First-principles data

Compound; Symmetry; Case; Theory; Remark; Lowest eigenvalue of the elastic dipole tensor in charge state +1, with the Fermi level at the VBM (positive for lattice expansion) [eV]; Intermediate principal value of the force dipole tensor (elastic dipole, positive for dilation of the crystal) in the +1 charge state, EF at the valence band top [eV]; Maximum eigenvalue of the elastic dipole tensor Pij for q = +1 and EF = E_VBM (positive = expansive) [eV]
monoclinic HfO2; P21/c; La on Hf's site next to a vacancy of O, in its lowest form at each charge; DFT (r2SCAN); not checked against measurements; 5.1; 12.2; 16.7